Relaxed structures from a DFT study of Cr at the coincidence interface of Ir(111) with O-terminated α-quartz SiO2(0001)

They can include metastable forms and reference structures, such as a clean host or a free molecule. Learned potentials proposed many of the starting structures, and made any amorphous part.

A periodic cell (CrIr107, net moment 1.3 μB), relaxed in r2SCAN:
108
Lattice="11.5349 0 0 0 11.5349 0 0 0 11.5349" pbc="T T T"
Ir 3.852 0 0.001
Cr 7.689 0 0
Ir 11.527 -0.001 -0.001
Ir 1.922 1.921 0
Ir 5.783 1.906 0
Ir 9.596 1.906 0
Ir 7.69 3.836 0.001
Ir 0.007 3.852 0
Ir 3.837 3.852 0
Ir 1.922 5.767 0
Ir 5.769 5.767 0
Ir 9.611 5.767 0
Ir 0.007 7.682 0.001
Ir 3.837 7.682 0
Ir 7.689 7.698 0
Ir 1.922 9.613 0
Ir 5.783 9.629 0
Ir 9.596 9.628 0.001
Ir 1.922 0 1.921
Ir 5.783 0 1.907
Ir 9.597 0 1.907
Ir 3.848 1.921 1.921
Ir 7.689 1.906 1.907
Ir 11.531 1.921 1.922
Ir 1.922 3.844 1.925
Ir 5.768 3.841 1.921
Ir 9.611 3.841 1.921
Ir 3.845 5.767 1.925
Ir 7.69 5.768 1.921
Ir 11.534 5.767 1.925
Ir 1.922 7.691 1.925
Ir 5.768 7.694 1.922
Ir 9.611 7.693 1.922
Ir 3.848 9.613 1.922
Ir 7.69 9.628 1.906
Ir 11.531 9.614 1.921
Ir 7.689 -0.001 3.837
Ir 1.922 1.924 3.844
Ir 5.768 1.922 3.841
Ir 9.611 1.921 3.842
Ir 3.846 3.843 3.843
Ir 11.533 3.843 3.843
Ir 1.922 5.767 3.847
Ir 5.764 5.767 3.845
Ir 9.614 5.767 3.845
Ir 3.846 7.691 3.843
Ir 11.533 7.692 3.843
Ir 1.922 9.61 3.845
Ir 5.768 9.613 3.841
Ir 9.611 9.614 3.841
Ir 0.007 0 3.853
Ir 3.837 0 3.853
Ir 7.689 3.852 3.853
Ir 7.69 7.682 3.853
Ir 1.922 0 5.768
Ir 5.768 0 5.767
Ir 9.611 0 5.768
Ir -0.001 1.924 5.768
Ir 3.845 1.924 5.768
Ir 7.69 1.921 5.768
Ir 1.922 3.846 5.768
Ir 5.765 3.844 5.768
Ir 9.614 3.844 5.768
Ir 0.001 5.767 5.767
Ir 3.843 5.767 5.768
Ir 7.689 5.767 5.768
Ir 1.922 7.689 5.768
Ir 5.764 7.69 5.768
Ir 9.614 7.69 5.768
Ir -0.001 9.61 5.768
Ir 3.845 9.61 5.768
Ir 7.689 9.613 5.768
Ir 0.007 0 7.683
Ir 3.837 0 7.683
Ir 7.69 0 7.698
Ir 1.922 1.925 7.691
Ir 5.768 1.921 7.694
Ir 9.611 1.921 7.694
Ir 3.846 3.843 7.692
Ir 11.533 3.843 7.692
Ir 7.689 3.852 7.683
Ir 1.922 5.767 7.689
Ir 5.765 5.767 7.691
Ir 9.614 5.767 7.691
Ir 3.847 7.692 7.692
Ir 7.69 7.682 7.682
Ir 11.533 7.691 7.692
Ir 1.922 9.61 7.691
Ir 5.768 9.614 7.694
Ir 9.611 9.613 7.694
Ir 1.922 0 9.614
Ir 5.782 0 9.628
Ir 9.596 0 9.628
Ir 3.848 1.921 9.614
Ir 7.689 1.907 9.629
Ir 11.531 1.921 9.614
Ir 1.922 3.844 9.61
Ir 5.768 3.841 9.614
Ir 9.611 3.841 9.614
Ir 3.845 5.767 9.61
Ir 7.689 5.767 9.614
Ir 11.534 5.767 9.61
Ir 1.922 7.691 9.61
Ir 5.768 7.694 9.614
Ir 9.611 7.693 9.614
Ir 3.848 9.614 9.614
Ir 7.69 9.628 9.629
Ir 11.531 9.613 9.614

A periodic cell (CrIr108), relaxed in r2SCAN:
109
Lattice="11.5349 0 0 0 11.5349 0 0 0 11.5349" pbc="T T T"
Ir 0.029 0.033 0.023
Ir 0 3.839 0.014
Ir 3.842 11.532 0.009
Ir 5.778 0 1.92
Cr 1.569 1.627 1.947
Ir 3.99 1.947 1.919
Ir 7.696 1.932 1.921
Ir 11.02 1.997 1.914
Ir 5.779 3.872 1.921
Ir 1.955 4.008 1.917
Ir 9.541 3.994 1.921
Ir -0.001 5.782 1.921
Ir 3.879 5.783 1.92
Ir 7.661 5.788 1.92
Ir 1.932 7.695 1.92
Ir 5.783 7.667 1.921
Ir 9.61 7.685 1.921
Ir 3.977 9.544 1.923
Ir 7.677 9.607 1.921
Ir 11.484 9.569 1.92
Ir 2.004 11.074 1.916
Ir 9.56 11.466 1.921
Ir 0.028 0.032 3.818
Ir 3.841 0.001 3.833
Ir 0.001 3.837 3.826
Ir 7.696 7.697 3.844
Ir 9.613 9.613 3.843
Ir 5.777 1.927 3.85
Ir 9.553 1.928 3.947
Ir 3.857 3.858 3.859
Ir 7.684 3.856 3.853
Ir 1.926 5.777 3.853
Ir 5.779 5.78 3.854
Ir 9.604 5.788 3.855
Ir -0.001 7.687 3.853
Ir 3.856 7.684 3.854
Ir 1.929 9.558 3.929
Ir 5.786 9.604 3.855
Ir 7.684 11.532 3.854
Ir 1.981 1.974 4.127
Ir 9.614 0 5.774
Ir 3.914 1.924 5.804
Ir 7.67 1.926 5.781
Ir 11.521 1.933 5.789
Ir 1.925 3.908 5.802
Ir 5.779 3.856 5.777
Ir 9.608 3.857 5.778
Ir 3.854 5.78 5.776
Ir 7.696 5.777 5.772
Ir 11.528 5.783 5.774
Ir 1.925 7.675 5.778
Ir 5.776 7.696 5.773
Ir 9.615 7.7 5.765
Ir 0 9.614 5.773
Ir 3.854 9.608 5.777
Ir 7.7 9.615 5.766
Ir 1.932 11.519 5.788
Ir 5.781 11.53 5.776
Ir 0.001 0.001 7.689
Ir 7.7 0.003 7.687
Ir 1.932 1.931 7.689
Ir 5.776 1.925 7.69
Ir 9.616 1.928 7.689
Ir 7.691 3.849 7.688
Ir 3.856 3.856 7.69
Ir 11.531 3.859 7.689
Ir 1.924 5.777 7.689
Ir 5.776 5.778 7.689
Ir 9.613 5.772 7.688
Ir 0.002 7.702 7.688
Ir 3.847 7.691 7.688
Ir 7.703 7.702 7.688
Ir 1.926 9.617 7.689
Ir 5.773 9.613 7.688
Ir 9.621 9.623 7.688
Ir 3.857 11.531 7.689
Ir 9.613 0 9.602
Ir 3.905 1.925 9.578
Ir 7.668 1.926 9.594
Ir 11.525 1.935 9.59
Ir 1.924 3.902 9.579
Ir 5.78 3.856 9.6
Ir 9.608 3.856 9.598
Ir 3.854 5.78 9.601
Ir 7.695 5.777 9.604
Ir 11.529 5.782 9.602
Ir 1.926 7.675 9.598
Ir 5.776 7.696 9.603
Ir 9.615 7.701 9.612
Ir -0.001 9.614 9.604
Ir 3.855 9.608 9.598
Ir 7.699 9.615 9.611
Ir 1.932 11.522 9.592
Ir 5.78 11.529 9.601
Ir 1.977 1.972 11.272
Ir 9.55 1.927 11.423
Ir 1.928 9.558 11.443
Ir 5.776 1.926 11.524
Ir 3.859 3.859 11.518
Ir 7.684 3.857 11.524
Ir 1.927 5.779 11.521
Ir 5.779 5.781 11.522
Ir 9.604 5.789 11.521
Ir 3.855 7.686 11.524
Ir 7.695 7.697 11.533
Ir 11.533 7.687 11.523
Ir 5.785 9.604 11.522
Ir 9.612 9.613 11.533
Ir 7.684 11.532 11.522

A periodic cell (CrIr78O48Si20, net moment 1.8 μB), relaxed in r2SCAN with the first 25 atoms held:
147
Lattice="9.5154 2.3545 0 -6.7967 7.0634 0 0.8996 0.0481 23.8872" pbc="T T T"
Ir -0.681 1.996 0.01
Ir 1.991 2.03 0.013
Ir 4.711 2.02 0.024
Ir 7.373 2.006 0.012
Ir -2.09 4.313 0.049
Ir -0.788 6.667 0.036
Ir 4.712 6.738 0.035
Ir 0.621 4.396 0.058
Si 3.661 5.939 20.969
Si 1.976 1.242 21.064
Si 6.921 3.018 21.11
Si -1.114 5.531 21.125
O 3.867 4.544 21.793
O -5.101 6.904 21.824
O 6.925 4.425 21.892
O 2.847 6.952 21.947
O -1.066 4.178 21.991
O 1.692 2.418 22.22
O -1.355 6.789 22.16
O 6.952 1.861 22.285
Ir 4.201 4.455 23.779
Ir -5.232 6.776 23.821
Ir 6.935 4.45 23.862
Ir -2.529 6.747 23.866
Ir 2.864 6.812 23.873
Ir 3.342 1.259 2.134
Ir 4.694 3.611 2.122
Ir 7.432 3.612 2.112
Ir -4.811 5.971 2.13
Ir 0.631 5.974 2.121
Ir 1.993 8.325 2.111
Ir 0.638 1.235 2.191
Ir -0.726 3.591 2.196
Ir 2.012 3.614 2.18
Ir -2.102 5.936 2.208
Ir 6.053 5.945 2.168
Ir 3.336 5.963 2.151
Ir -0.731 8.308 2.223
Ir -2.091 2.811 4.354
Ir 0.641 2.813 4.389
Ir 3.356 2.814 4.364
Ir 6.073 2.811 4.384
Ir 8.791 2.814 4.363
Ir -3.448 5.176 4.381
Ir -0.726 5.163 4.374
Ir 2 5.173 4.372
Ir 4.706 5.162 4.378
Ir -4.806 7.514 4.369
Ir -2.075 7.526 4.402
Ir 0.639 7.519 4.37
Ir 3.35 7.512 4.394
Ir -0.718 2.031 6.609
Ir 2.001 2.044 6.597
Ir 4.715 2.034 6.61
Ir 7.435 2.04 6.606
Ir -2.077 4.384 6.601
Ir 0.64 4.394 6.594
Ir 3.362 4.392 6.614
Ir 6.073 4.39 6.584
Ir -6.162 6.726 6.576
Ir -3.449 6.75 6.588
Ir 1.994 6.738 6.6
Ir 4.718 6.737 6.6
Ir -0.705 6.753 6.602
Ir 0.638 1.221 8.762
Ir 3.382 1.264 8.818
Ir -0.733 3.594 8.81
Ir 2.017 3.61 8.816
Ir 4.714 3.6 8.808
Ir 7.458 3.609 8.806
Ir -4.795 5.966 8.757
Ir -2.086 5.977 8.812
Ir 0.647 5.96 8.826
Ir 6.087 5.976 8.773
Ir 3.366 5.941 8.874
Ir -0.706 8.288 8.851
Ir 2.008 8.29 8.865
Ir 1.993 0.516 10.906
Ir 0.678 2.796 10.927
Ir 6.108 2.825 10.922
Ir -3.449 5.259 10.94
Ir 3.391 2.839 11.022
Ir 8.823 2.847 10.955
Ir -2.094 2.866 11.025
Ir -0.737 5.161 10.973
Ir 2.028 5.179 11.027
Ir 4.792 5.172 10.977
Ir -2.051 7.542 11.037
Ir 0.65 7.522 11.028
Ir 3.432 7.553 10.997
O 4.861 7.66 12.721
O 5.991 5.274 12.761
O 8.897 2.666 12.871
O 3.559 2.935 12.989
Cr 0.145 3.971 12.955
O 0.682 7.518 13.027
O -2.068 7.625 13.02
O 1.708 5.033 13.105
Si 5.51 6.527 13.729
Si 4.479 1.928 13.862
O -0.84 2.816 13.878
Si 1.025 6.291 13.96
Si -0.35 1.28 14.105
O 1.236 1.352 14.411
O 5.841 2.689 14.358
O -0.27 5.381 14.483
O -2.84 4.91 14.577
O 4.41 5.935 14.736
O 3.712 1.521 15.24
O 1.938 6.657 15.215
O 8.346 2.997 15.332
Si -1.542 5.121 15.507
Si 2.206 1.198 15.686
Si 6.77 2.853 15.672
Si 3.271 5.992 15.868
O -4.745 6.766 16.26
O -1.321 3.818 16.422
O 2.956 4.51 16.4
O 6.409 4.188 16.526
O -1.551 6.386 16.498
O 6.617 1.557 16.589
O 1.759 2.223 16.852
O 3.681 6.928 17.095
Si 7.325 5.211 17.392
Si -0.697 7.386 17.453
Si 4.06 8.424 17.531
Si 2.428 3.508 17.56
O 2.762 9.228 18.033
O 0.626 6.689 18.075
O 6.297 6.077 18.27
O -1.14 2.123 18.352
O 1.268 4.206 18.439
O 3.678 3.064 18.47
O -1.688 7.902 18.604
O -4.409 6.01 18.754
Si 9.18 3.312 19.1
Si 1.248 5.657 19.153
Si 4.465 2.052 19.445
Si -3.556 4.809 19.408
O 2.786 5.913 19.599
O 0.998 1.525 19.811
O -2.2 5.456 19.96
O 8.234 2.693 20.241
O 5.643 2.878 20.155
O 0.342 5.727 20.469
O 3.49 1.413 20.555
O 5.137 6.488 20.607

A periodic cell (CrIr77O48Si20, net moment 2.3 μB), relaxed in r2SCAN with the first 25 atoms held:
146
Lattice="9.5154 2.3545 0 -6.7967 7.0634 0 0.8996 0.0481 23.8872" pbc="T T T"
Ir -0.681 1.996 0.01
Ir 1.991 2.03 0.013
Ir 4.711 2.02 0.024
Ir 7.373 2.006 0.012
Ir -2.09 4.313 0.049
Ir -0.788 6.667 0.036
Ir 4.712 6.738 0.035
Ir 0.621 4.396 0.058
Si 3.661 5.939 20.969
Si 1.976 1.242 21.064
Si 6.921 3.018 21.11
Si -1.114 5.531 21.125
O 3.867 4.544 21.793
O -5.101 6.904 21.824
O 6.925 4.425 21.892
O 2.847 6.952 21.947
O -1.066 4.178 21.991
O 1.692 2.418 22.22
O -1.355 6.789 22.16
O 6.952 1.861 22.285
Ir 4.201 4.455 23.779
Ir -5.232 6.776 23.821
Ir 6.935 4.45 23.862
Ir -2.529 6.747 23.866
Ir 2.864 6.812 23.873
Ir 3.337 1.255 2.14
Ir 4.689 3.61 2.121
Ir 7.425 3.608 2.119
Ir -4.816 5.969 2.138
Ir 0.627 5.97 2.128
Ir 1.991 8.317 2.12
Ir 0.628 1.233 2.195
Ir -0.734 3.588 2.202
Ir 2.007 3.608 2.185
Ir -2.106 5.933 2.212
Ir 6.041 5.94 2.175
Ir 3.328 5.959 2.155
Ir -0.735 8.304 2.23
Ir -2.102 2.807 4.369
Ir 0.63 2.807 4.4
Ir 3.34 2.803 4.379
Ir 6.056 2.805 4.39
Ir 8.78 2.807 4.37
Ir -3.46 5.173 4.388
Ir -0.738 5.159 4.378
Ir 1.981 5.159 4.397
Ir 4.692 5.153 4.389
Ir -4.822 7.51 4.376
Ir -2.096 7.518 4.412
Ir 0.627 7.518 4.389
Ir 3.345 7.501 4.411
Ir -0.743 2.024 6.62
Ir 1.982 2.025 6.626
Ir 4.7 2.028 6.619
Ir 7.416 2.024 6.613
Ir -2.097 4.37 6.613
Ir 0.625 4.383 6.61
Ir 3.346 4.376 6.624
Ir 6.053 4.382 6.596
Ir -6.179 6.732 6.603
Ir -3.449 6.73 6.63
Ir -0.729 6.745 6.608
Ir 1.98 6.725 6.622
Ir 4.699 6.733 6.615
Ir 0.602 1.253 8.791
Ir -0.772 3.584 8.811
Ir 4.694 3.581 8.834
Ir 7.418 3.596 8.819
Ir -2.1 5.94 8.845
Ir 0.63 5.94 8.841
Ir 6.089 5.946 8.819
Ir -4.825 5.956 8.777
Ir 3.329 1.235 8.89
Ir 1.965 3.584 8.895
Ir 3.341 5.903 8.89
Ir -0.737 8.267 8.862
Ir 1.98 8.26 8.85
Ir 6.09 2.812 10.941
Ir 8.767 2.775 10.942
Ir 1.898 0.515 10.977
Ir 0.515 2.835 10.975
Ir 3.368 2.822 11.027
Ir 1.971 5.148 11.027
Ir 4.824 5.141 10.976
Ir -3.461 5.239 10.968
Ir -0.783 5.17 10.956
Ir 3.402 7.49 10.97
Ir -2.088 7.522 11.058
Ir 0.63 7.518 11.054
Cr -2.075 2.848 11.598
O 0.364 0.274 12.674
O 4.867 7.613 12.697
O -0.603 2.699 12.859
O 5.972 5.263 12.851
O 3.374 2.829 12.973
O 1.949 5.146 12.966
O 0.709 7.491 13.027
O -2.12 7.595 13.026
Si -0.152 1.392 13.76
Si 0.994 6.121 13.842
Si 5.464 6.534 13.784
Si 4.347 1.886 13.86
O -0.364 5.324 14.236
O 5.661 2.736 14.285
O -2.897 4.903 14.64
O 1.093 1.817 14.659
O 8.198 3.13 14.671
O 4.328 5.954 14.734
O 3.62 1.458 15.243
O 1.779 6.455 15.217
Si 6.787 2.885 15.429
Si -1.474 5.127 15.388
Si 2.117 1.275 15.774
Si 3.171 5.934 15.846
O -4.969 6.792 16.135
O 6.781 1.564 16.348
O -1.227 3.784 16.265
O 6.548 4.167 16.399
O 3.008 4.432 16.403
O -1.422 6.378 16.413
O 1.884 2.147 17.106
O 3.559 6.914 17.055
Si 7.418 5.22 17.279
Si -0.645 7.491 17.309
Si 3.998 8.399 17.465
Si 2.436 3.563 17.643
O 0.604 6.866 18.133
O 2.746 9.211 18.06
O 6.391 6.087 18.17
O -1.072 2.142 18.276
O -1.739 8.108 18.334
O 1.214 4.34 18.357
O -4.375 5.973 18.604
O 3.64 3.266 18.667
Si 9.189 3.334 19.087
Si 1.221 5.761 19.136
Si -3.534 4.793 19.321
Si 4.445 2.087 19.41
O 2.754 5.958 19.615
O 0.984 1.55 19.831
O -2.216 5.465 19.958
O 8.225 2.74 20.225
O 5.644 2.809 20.185
O 3.482 1.347 20.483
O 0.329 5.751 20.467
O 5.125 6.462 20.501

A periodic cell (CrIr78O48Si20, net moment 2.8 μB), relaxed in r2SCAN with the first 25 atoms held:
147
Lattice="9.5154 2.3545 0 -6.7967 7.0634 0 0.8996 0.0481 23.8872" pbc="T T T"
Ir -0.681 1.996 0.01
Ir 1.991 2.03 0.013
Ir 4.711 2.02 0.024
Ir 7.373 2.006 0.012
Ir -2.09 4.313 0.049
Ir -0.788 6.667 0.036
Ir 4.712 6.738 0.035
Ir 0.621 4.396 0.058
Si 3.661 5.939 20.969
Si 1.976 1.242 21.064
Si 6.921 3.018 21.11
Si -1.114 5.531 21.125
O 3.867 4.544 21.793
O -5.101 6.904 21.824
O 6.925 4.425 21.892
O 2.847 6.952 21.947
O -1.066 4.178 21.991
O 1.692 2.418 22.22
O -1.355 6.789 22.16
O 6.952 1.861 22.285
Ir 4.201 4.455 23.779
Ir -5.232 6.776 23.821
Ir 6.935 4.45 23.862
Ir -2.529 6.747 23.866
Ir 2.864 6.812 23.873
Ir 3.325 1.253 2.133
Ir 4.673 3.613 2.111
Ir 7.412 3.605 2.118
Ir -4.828 5.966 2.135
Ir 0.615 5.969 2.126
Ir 1.977 8.32 2.112
Ir 0.616 1.23 2.193
Ir -0.745 3.584 2.198
Ir 1.991 3.604 2.179
Ir -2.119 5.927 2.203
Ir 6.032 5.938 2.169
Ir 3.319 5.955 2.151
Ir -0.756 8.305 2.218
Ir -2.129 2.804 4.36
Ir 0.601 2.803 4.396
Ir 3.312 2.795 4.364
Ir 6.027 2.798 4.378
Ir 8.749 2.808 4.363
Ir 4.663 5.149 4.376
Ir -3.486 5.169 4.378
Ir -0.767 5.154 4.378
Ir 1.954 5.158 4.376
Ir -4.848 7.505 4.37
Ir -2.12 7.512 4.397
Ir 0.593 7.508 4.364
Ir 3.305 7.503 4.388
Ir -0.787 2.019 6.62
Ir 1.942 2.019 6.612
Ir 4.655 2.025 6.602
Ir 7.368 2.022 6.603
Ir -2.142 4.367 6.604
Ir 0.574 4.376 6.607
Ir 3.297 4.369 6.6
Ir 6.006 4.374 6.571
Ir -3.498 6.732 6.602
Ir -0.779 6.738 6.595
Ir 1.936 6.726 6.593
Ir 4.66 6.727 6.594
Ir 3.294 9.083 6.583
Ir 0.57 1.245 8.776
Ir -0.798 3.592 8.828
Ir 4.629 3.563 8.784
Ir 7.372 3.6 8.82
Ir 0.552 5.94 8.83
Ir 3.256 5.932 8.799
Ir -4.871 5.952 8.758
Ir -2.152 5.952 8.845
Ir 6.007 5.957 8.777
Ir -0.804 8.263 8.85
Ir 1.896 8.289 8.787
Ir 3.281 1.221 8.884
Ir 1.921 3.578 8.86
Ir 1.866 0.461 10.948
Ir 6.022 2.827 10.934
Ir 8.693 2.802 10.931
Ir 4.643 5.139 10.895
Ir -3.562 5.177 10.937
Ir 3.282 7.482 10.886
Ir -2.229 2.791 11.018
Ir 0.539 2.792 11.001
Ir 3.319 2.81 11.027
Ir -0.822 5.138 11.004
Ir 1.941 5.157 10.973
Ir 0.565 7.505 11.036
Ir -2.136 7.522 11.068
O 9.863 2.401 12.59
O -4.307 5.165 12.822
O 2.096 5.179 12.934
O 3.496 2.907 13.002
O 0.736 7.507 13.047
O 0.264 2.634 13.11
O -2.047 7.667 13.051
O 6.938 5.451 13.192
Cr -0.933 4.086 13.34
Si 0.213 1.137 13.792
Si 4.538 2.002 13.845
Si 1.335 6.255 13.837
Si 5.948 6.595 13.88
O 5.9 2.845 14.21
O 1.534 0.947 14.646
O -2.337 5.154 14.551
O 0.134 5.326 14.596
O 8.436 3.267 14.711
O 4.916 6.056 14.965
O 2.305 6.731 15.028
O 3.95 1.677 15.333
Si 6.98 3.066 15.39
Si -1.136 5.353 15.656
Si 2.49 1.299 15.872
Si 3.568 6.165 15.855
O 6.712 4.375 16.324
O 6.969 1.825 16.424
O -1.134 4.015 16.525
O 3.275 4.706 16.453
O -1.164 6.662 16.508
O 1.87 2.512 16.74
O -4.248 7.025 16.759
O 3.773 7.225 17.026
Si -2.107 3.027 17.379
Si -0.461 7.802 17.42
Si 2.489 3.782 17.521
Si 4.173 8.624 17.674
O 9.641 2.437 17.931
O 1.24 4.589 18.16
O 6.279 6.234 18.157
O 0.755 7.164 18.268
O 5.133 1.244 18.352
O -1.175 2.293 18.45
O 3.531 3.299 18.649
Si 9.161 3.436 19.11
Si 1.261 5.891 19.13
O -4.585 5.998 19.059
Si 4.411 2.204 19.436
Si -3.577 4.806 19.457
O 2.807 5.995 19.591
O 0.957 1.62 19.865
O -2.209 5.474 19.956
O 8.192 2.701 20.163
O 5.598 2.93 20.219
O 0.321 5.739 20.415
O 3.473 1.377 20.457
O 5.194 6.349 20.615

A periodic cell (CrIr78O48Si20, net moment 2.1 μB), relaxed in r2SCAN with the first 25 atoms held:
147
Lattice="9.5154 2.3545 0 -6.7967 7.0634 0 0.8996 0.0481 23.8872" pbc="T T T"
Ir -0.681 1.996 0.01
Ir 1.991 2.03 0.013
Ir 4.711 2.02 0.024
Ir 7.373 2.006 0.012
Ir -2.09 4.313 0.049
Ir -0.788 6.667 0.036
Ir 4.712 6.738 0.035
Ir 0.621 4.396 0.058
Si 3.661 5.939 20.969
Si 1.976 1.242 21.064
Si 6.921 3.018 21.11
Si -1.114 5.531 21.125
O 3.867 4.544 21.793
O -5.101 6.904 21.824
O 6.925 4.425 21.892
O 2.847 6.952 21.947
O -1.066 4.178 21.991
O 1.692 2.418 22.22
O -1.355 6.789 22.16
O 6.952 1.861 22.285
Ir 4.201 4.455 23.779
Ir -5.232 6.776 23.821
Ir 6.935 4.45 23.862
Ir -2.529 6.747 23.866
Ir 2.864 6.812 23.873
Ir 3.33 1.255 2.135
Ir 4.678 3.613 2.111
Ir 7.416 3.605 2.119
Ir -4.82 5.968 2.134
Ir 0.619 5.966 2.123
Ir 3.323 5.957 2.146
Ir 1.983 8.32 2.109
Ir 0.621 1.234 2.188
Ir -0.741 3.587 2.198
Ir 1.999 3.606 2.178
Ir -2.116 5.928 2.205
Ir 6.034 5.939 2.17
Ir -0.75 8.305 2.223
Ir -2.119 2.804 4.356
Ir 0.614 2.804 4.392
Ir 3.323 2.796 4.365
Ir 6.04 2.797 4.381
Ir 8.762 2.805 4.356
Ir -3.477 5.172 4.383
Ir -0.756 5.158 4.373
Ir 1.969 5.164 4.378
Ir 4.673 5.151 4.376
Ir -4.839 7.508 4.367
Ir -2.111 7.516 4.404
Ir 0.606 7.509 4.363
Ir 3.316 7.507 4.385
Ir -0.76 2.022 6.607
Ir 1.964 2.023 6.615
Ir 4.669 2.03 6.606
Ir 7.386 2.024 6.599
Ir -2.131 4.368 6.597
Ir 0.602 4.382 6.584
Ir 3.313 4.374 6.599
Ir 6.02 4.372 6.569
Ir -6.201 6.732 6.581
Ir -3.478 6.731 6.619
Ir -0.761 6.732 6.596
Ir 1.954 6.72 6.602
Ir 4.669 6.735 6.584
Ir 0.593 1.239 8.775
Ir -0.753 3.603 8.762
Ir 4.646 3.572 8.794
Ir 7.403 3.579 8.784
Ir -4.856 5.942 8.784
Ir 0.582 5.945 8.827
Ir 3.272 5.931 8.845
Ir -2.136 5.959 8.838
Ir 5.994 5.962 8.759
Ir -0.775 8.278 8.848
Ir 1.92 8.283 8.778
Ir 3.298 1.232 8.891
Ir 1.931 3.579 8.887
Ir -2.166 2.848 10.874
Ir 6.059 2.859 10.942
Ir -0.804 5.134 10.94
Ir 4.672 5.164 10.93
Ir 3.3 7.473 10.923
Ir 1.902 0.465 10.956
Ir 0.515 2.796 11.03
Ir 3.341 2.828 11.034
Ir 8.724 2.781 10.962
Ir 1.932 5.147 11.031
Ir -3.507 5.152 10.964
Ir -2.105 7.543 11.044
Ir 0.588 7.501 11.043
O 3.187 9.324 12.618
O -3.793 5.365 12.867
O 3.541 2.956 13.013
Cr 7.375 4.098 13.028
O 1.779 5.065 12.976
O 0.73 7.487 13.029
O -1.998 7.703 13.017
O -0.195 2.398 13.055
Si 0.27 1.021 13.806
Si 4.586 2.027 13.81
Si 0.95 6.121 13.882
O 6.814 5.493 14.01
Si -3.66 4.411 14.15
O 5.987 2.903 14.194
O -0.44 5.45 14.404
O 4.379 6.247 14.559
O 1.587 1.039 14.659
O 8.417 3.088 14.696
O 1.823 6.446 15.211
O 4.051 1.696 15.309
O -2.975 5.34 15.295
Si 6.994 2.904 15.525
Si -1.403 5.238 15.683
Si 3.328 6.317 15.77
Si 2.556 1.487 15.866
O 0.081 8.588 16.289
O -1.174 3.796 16.388
O 1.983 2.846 16.492
O 6.742 4.092 16.573
O 3.678 7.625 16.624
O 3.45 5.012 16.707
O -1.124 6.336 16.811
O -4.268 7.397 16.964
Si -2.102 2.97 17.41
Si 2.558 3.943 17.524
Si -0.488 7.635 17.469
Si -5.381 6.429 17.609
O 9.572 2.542 17.93
O 6.266 6.217 18.122
O 1.24 4.625 18.171
O 5.143 1.245 18.34
O 0.792 7.234 18.371
O -1.178 2.406 18.595
O 3.506 3.264 18.635
O -4.673 5.908 18.95
Si 9.145 3.498 19.154
Si 1.263 5.908 19.157
Si 4.41 2.19 19.422
Si -3.597 4.797 19.412
O 2.816 5.986 19.597
O 0.975 1.636 19.872
O -2.244 5.482 19.97
O 8.214 2.713 20.203
O 5.598 2.917 20.218
O 0.327 5.724 20.44
O 3.477 1.368 20.46
O 5.189 6.362 20.605
